Computed values

| Compound | Space group | System | Method | Tensile surface stress averaged over directions [N/m] |
|---|---|---|---|---|
| PtVO4 | I41md | (100) surface, ending in O over PtVO2 | r²SCAN | 2.4 |